Computed values

Ru5AlGe4 in P4/mmm was studied in r2SCAN, where its bulk modulus equals 233 GPa.